First-principles data

At the GGA-PBE level, a (001) slab of galena (PbS) in Fm-3m, cubic (slab thickness = 15.0 Å) shows a VBM depth below vacuum of 4.4 eV. Measurements on PbS (Fm-3m) find an ionisation energy of 5 eV (photoemission threshold).